We ran r²SCAN+rVV10 on La5Ge2Sb2 [Cmce] and found that its plasma frequency is 1.62 eV, its Fermi-surface rms average of vF is 2.02 ×10⁵ m/s, its figure of merit ρ0λ is 40.8 ×10⁻¹⁶ Ω m², its minimum plasma frequency is 1.48 eV, its highest plasma frequency ωp in any direction is 1.80 eV and its ρ × λ (best axis) is 33.8 ×10⁻¹⁶ Ω m².
We ran r²SCAN on Ti₆Co₅Zn [Immm, #71] and found that its plasma frequency is 3.28 eV, its Fermi-surface rms average of vF is 3.08 ×10⁵ m/s, its figure of merit ρ0λ is 15.0 ×10⁻¹⁶ Ω m², its minimum plasma frequency is 3.13 eV, its highest plasma frequency ωp in any direction is 3.39 eV and its ρ × λ (best axis) is 14.0 ×10⁻¹⁶ Ω m².
We ran r²SCAN on La2Co2In [Immm] and found that its plasma frequency is 2.47 eV, its Fermi-surface rms average of vF is 2.38 ×10⁵ m/s, its figure of merit ρ0λ is 20.7 ×10⁻¹⁶ Ω m², its minimum plasma frequency is 2.18 eV, its highest plasma frequency ωp in any direction is 2.90 eV and its ρ × λ (best axis) is 15.8 ×10⁻¹⁶ Ω m².
We ran r²SCAN on ScHfAg [C2/m, #12] and found that its plasma frequency is 2.60 eV, its Fermi-surface rms average of vF is 2.69 ×10⁵ m/s, its figure of merit ρ0λ is 21.6 ×10⁻¹⁶ Ω m², its minimum plasma frequency is 2.28 eV, its highest plasma frequency ωp in any direction is 2.78 eV and its ρ × λ (best axis) is 19.0 ×10⁻¹⁶ Ω m².
We ran r²SCAN on BaAu4Al8Si [I4/mmm] and found that its plasma frequency is 3.96 eV, its Fermi-surface rms average of vF is 7.15 ×10⁵ m/s, its figure of merit ρ0λ is 24.3 ×10⁻¹⁶ Ω m², its minimum plasma frequency is 2.32 eV, its highest plasma frequency ωp in any direction is 4.56 eV and its ρ × λ (best axis) is 18.4 ×10⁻¹⁶ Ω m².
When Sr₄MgAg₃ [Pmm2, #25] is calculated with r²SCAN, the plasma frequency is 3.73 eV, the Fermi-surface rms average of vF is 5.63 ×10⁵ m/s, the figure of merit ρ0λ is 21.4 ×10⁻¹⁶ Ω m², the minimum plasma frequency is 3.11 eV, the highest plasma frequency ωp in any direction is 4.43 eV and the ρ × λ (best axis) is 15.6 ×10⁻¹⁶ Ω m².
We ran r²SCAN on RhZnGa₄ [I4/mcm, #140] and found that its plasma frequency is 5.09 eV, its Fermi-surface rms average of vF is 6.59 ×10⁵ m/s, its figure of merit ρ0λ is 13.1 ×10⁻¹⁶ Ω m², its minimum plasma frequency is 4.96 eV, its highest plasma frequency ωp in any direction is 5.35 eV and its ρ × λ (best axis) is 11.8 ×10⁻¹⁶ Ω m².
We ran r²SCAN on Ta₂WMo₂Si₃ [Ibam, #72] and found that its plasma frequency is 2.81 eV, its Fermi-surface rms average of vF is 3.30 ×10⁵ m/s, its figure of merit ρ0λ is 21.7 ×10⁻¹⁶ Ω m², its minimum plasma frequency is 2.33 eV, its highest plasma frequency ωp in any direction is 3.23 eV and its ρ × λ (best axis) is 16.4 ×10⁻¹⁶ Ω m².
When TiCuGa [Cmcm, #63] is calculated with r²SCAN, the plasma frequency is 3.62 eV, the Fermi-surface rms average of vF is 4.18 ×10⁵ m/s, the figure of merit ρ0λ is 16.5 ×10⁻¹⁶ Ω m², the minimum plasma frequency is 2.17 eV, the highest plasma frequency ωp in any direction is 4.59 eV and the ρ × λ (best axis) is 10.6 ×10⁻¹⁶ Ω m².
When Cu₂SeS [I-42d, #122] is calculated with r²SCAN, the plasma frequency is 4.96 eV, the Fermi-surface rms average of vF is 4.65 ×10⁵ m/s, the figure of merit ρ0λ is 10.2 ×10⁻¹⁶ Ω m², the minimum plasma frequency is 4.78 eV, the highest plasma frequency ωp in any direction is 5.29 eV and the ρ × λ (best axis) is 9.43 ×10⁻¹⁶ Ω m².
We ran r²SCAN on CaSnGe [Cmcm, #63] and found that its plasma frequency is 5.29 eV, its Fermi-surface rms average of vF is 8.24 ×10⁵ m/s, its figure of merit ρ0λ is 15.4 ×10⁻¹⁶ Ω m², its minimum plasma frequency is 3.90 eV, its highest plasma frequency ωp in any direction is 6.46 eV and its ρ × λ (best axis) is 10.7 ×10⁻¹⁶ Ω m².
We ran r²SCAN on Hf₃ZnAl₂ [P4/mmm, #123] and found that its plasma frequency is 4.80 eV, its Fermi-surface rms average of vF is 4.38 ×10⁵ m/s, its figure of merit ρ0λ is 10.3 ×10⁻¹⁶ Ω m², its minimum plasma frequency is 3.59 eV, its highest plasma frequency ωp in any direction is 5.30 eV and its ρ × λ (best axis) is 8.48 ×10⁻¹⁶ Ω m².
We ran r²SCAN on Ti₃SnB [Pm-3m, #221] and found that its plasma frequency is 2.80 eV, its Fermi-surface rms average of vF is 2.77 ×10⁵ m/s and its figure of merit ρ0λ is 17.5 ×10⁻¹⁶ Ω m².
We ran r²SCAN on Ca₂AgSn [Fm-3m, #225] and found that its plasma frequency is 4.11 eV, its Fermi-surface rms average of vF is 5.67 ×10⁵ m/s and its figure of merit ρ0λ is 18.7 ×10⁻¹⁶ Ω m².
We ran r²SCAN on NbNiAl [I4mm, #107] and found that its plasma frequency is 4.34 eV, its Fermi-surface rms average of vF is 4.25 ×10⁵ m/s, its figure of merit ρ0λ is 12.6 ×10⁻¹⁶ Ω m², its minimum plasma frequency is 4.03 eV, its highest plasma frequency ωp in any direction is 4.48 eV and its ρ × λ (best axis) is 11.6 ×10⁻¹⁶ Ω m².
When MgPd3Sn3 [R-3] is calculated with r²SCAN, the plasma frequency is 4.79 eV, the Fermi-surface rms average of vF is 8.30 ×10⁵ m/s, the figure of merit ρ0λ is 18.6 ×10⁻¹⁶ Ω m², the minimum plasma frequency is 4.44 eV, the highest plasma frequency ωp in any direction is 5.43 eV and the ρ × λ (best axis) is 14.3 ×10⁻¹⁶ Ω m².
When Sc5SbSe5 [C2/m] is calculated with r²SCAN, the plasma frequency is 3.26 eV, the Fermi-surface rms average of vF is 4.98 ×10⁵ m/s, the figure of merit ρ0λ is 24.1 ×10⁻¹⁶ Ω m², the minimum plasma frequency is 2.88 eV, the highest plasma frequency ωp in any direction is 3.52 eV and the ρ × λ (best axis) is 21.2 ×10⁻¹⁶ Ω m².
When Ag6Au2Sb [Immm] is calculated with r²SCAN, the plasma frequency is 5.67 eV, the Fermi-surface rms average of vF is 9.21 ×10⁵ m/s, the figure of merit ρ0λ is 15.1 ×10⁻¹⁶ Ω m², the minimum plasma frequency is 5.01 eV, the highest plasma frequency ωp in any direction is 6.77 eV and the ρ × λ (best axis) is 10.7 ×10⁻¹⁶ Ω m².
We ran r²SCAN on ZrTiAl [Cmcm, #63] and found that its plasma frequency is 2.38 eV, its Fermi-surface rms average of vF is 2.67 ×10⁵ m/s, its figure of merit ρ0λ is 25.4 ×10⁻¹⁶ Ω m², its minimum plasma frequency is 2.03 eV, its highest plasma frequency ωp in any direction is 2.83 eV and its ρ × λ (best axis) is 20.5 ×10⁻¹⁶ Ω m².
When FeO(O₂)(SO₄) [P-1, #2] is calculated with r²SCAN+rVV10, the plasma frequency is 0.99 eV, the Fermi-surface rms average of vF is 1.14 ×10⁵ m/s, the figure of merit ρ0λ is 98.3 ×10⁻¹⁶ Ω m², the minimum plasma frequency is 0.08 eV, the highest plasma frequency ωp in any direction is 1.70 eV and the ρ × λ (best axis) is 35.3 ×10⁻¹⁶ Ω m².
We ran r²SCAN on Ti2WSn [P4/mmm] and found that its plasma frequency is 2.89 eV, its Fermi-surface rms average of vF is 3.86 ×10⁵ m/s, its figure of merit ρ0λ is 24.9 ×10⁻¹⁶ Ω m², its minimum plasma frequency is 2.64 eV, its highest plasma frequency ωp in any direction is 3.33 eV and its ρ × λ (best axis) is 20.6 ×10⁻¹⁶ Ω m².
We ran r²SCAN+rVV10 on La2AgBi [P4/mmm] and found that its plasma frequency is 3.33 eV, its Fermi-surface rms average of vF is 4.56 ×10⁵ m/s, its figure of merit ρ0λ is 21.6 ×10⁻¹⁶ Ω m², its minimum plasma frequency is 3.16 eV, its highest plasma frequency ωp in any direction is 3.66 eV and its ρ × λ (best axis) is 17.7 ×10⁻¹⁶ Ω m².
When CrAs₄ [C2/c, #15] is calculated with r²SCAN, the plasma frequency is 2.21 eV, the Fermi-surface rms average of vF is 3.20 ×10⁵ m/s, the figure of merit ρ0λ is 35.0 ×10⁻¹⁶ Ω m², the minimum plasma frequency is 1.80 eV, the highest plasma frequency ωp in any direction is 2.41 eV and the ρ × λ (best axis) is 30.2 ×10⁻¹⁶ Ω m².
We ran r²SCAN on A15 Zr₃Au and found that its plasma frequency is 3.67 eV, its Fermi-surface rms average of vF is 3.37 ×10⁵ m/s and its figure of merit ρ0λ is 14.0 ×10⁻¹⁶ Ω m².
When Mg7In12Sn [R-3] is calculated with r²SCAN, the plasma frequency is 5.51 eV, the Fermi-surface rms average of vF is 8.25 ×10⁵ m/s, the figure of merit ρ0λ is 14.2 ×10⁻¹⁶ Ω m², the minimum plasma frequency is 5.02 eV, the highest plasma frequency ωp in any direction is 5.73 eV and the ρ × λ (best axis) is 13.4 ×10⁻¹⁶ Ω m².
We ran r²SCAN on Ta₃Ru₂Rh [P4/mmm, #123] and found that its plasma frequency is 5.02 eV, its Fermi-surface rms average of vF is 5.01 ×10⁵ m/s, its figure of merit ρ0λ is 10.8 ×10⁻¹⁶ Ω m², its minimum plasma frequency is 3.04 eV, its highest plasma frequency ωp in any direction is 5.76 eV and its ρ × λ (best axis) is 8.23 ×10⁻¹⁶ Ω m².
When FeNi6Pd [P-6m2] is calculated with r²SCAN, the plasma frequency is 5.79 eV, the Fermi-surface rms average of vF is 3.38 ×10⁵ m/s, the figure of merit ρ0λ is 7.25 ×10⁻¹⁶ Ω m², the minimum plasma frequency is 5.65 eV, the highest plasma frequency ωp in any direction is 6.07 eV and the ρ × λ (best axis) is 5.39 ×10⁻¹⁶ Ω m².
We ran r²SCAN on Lu₅Mg₂₄ [I-43m, #217] and found that its plasma frequency is 3.04 eV, its Fermi-surface rms average of vF is 3.55 ×10⁵ m/s and its figure of merit ρ0λ is 22.1 ×10⁻¹⁶ Ω m².
When CaRhGe₂ [Immm, #71] is calculated with r²SCAN, the plasma frequency is 3.24 eV, the Fermi-surface rms average of vF is 3.92 ×10⁵ m/s, the figure of merit ρ0λ is 20.3 ×10⁻¹⁶ Ω m², the minimum plasma frequency is 2.18 eV, the highest plasma frequency ωp in any direction is 4.28 eV and the ρ × λ (best axis) is 13.7 ×10⁻¹⁶ Ω m².
We ran r²SCAN on Mg₂Pd₃Ag [Cmmm, #65] and found that its plasma frequency is 6.10 eV, its Fermi-surface rms average of vF is 9.75 ×10⁵ m/s, its figure of merit ρ0λ is 13.8 ×10⁻¹⁶ Ω m², its minimum plasma frequency is 5.63 eV, its highest plasma frequency ωp in any direction is 6.83 eV and its ρ × λ (best axis) is 11.5 ×10⁻¹⁶ Ω m².
When PdAu₅Zn₆ [Immm, #71] is calculated with r²SCAN, the plasma frequency is 8.36 eV, the Fermi-surface rms average of vF is 12.8 ×10⁵ m/s, the figure of merit ρ0λ is 9.26 ×10⁻¹⁶ Ω m², the minimum plasma frequency is 7.92 eV, the highest plasma frequency ωp in any direction is 8.63 eV and the ρ × λ (best axis) is 8.74 ×10⁻¹⁶ Ω m².
We ran r²SCAN on EuZrS₃ [Pnma, #62] and found that its plasma frequency is 0.58 eV, its Fermi-surface rms average of vF is 0.85 ×10⁵ m/s, its figure of merit ρ0λ is 229 ×10⁻¹⁶ Ω m², its minimum plasma frequency is 0.19 eV, its highest plasma frequency ωp in any direction is 0.79 eV and its ρ × λ (best axis) is 137 ×10⁻¹⁶ Ω m².